Computed values

With r²SCAN, we obtain for Pd6MgSb2 (P-62m) a hyperbolic bandwidth of 0.00 eV and an interband ε2 averaged over 800–2500 nm of 39.